DFT results

C30H16N9 (P-1), at 1 GPa by HSE06+D3(BJ) -> maximum local spin moment 0.093 μB
AlRuSr₂O₆ (Fm3̄m), +2% biaxial strain in the (001) plane, other dimensions held by DFT (r2SCAN) (remark: not the ground state) -> maximum local spin moment 1.975 μB, energy relative to the unstrained structure 11.12 meV atom⁻¹, mean in-plane stress σ∥ (positive = tensile) 7.737 GPa
C₁₈H₁₉F₂FeN₆O₃S₂ (Cc) by hybrid DFT (HSE06) -> maximum local spin moment 4.010 μB
Mn2CrGeS6 (R3), +4.5% uniaxial strain along [0001] by HISS -> maximum local spin moment 3.956 μB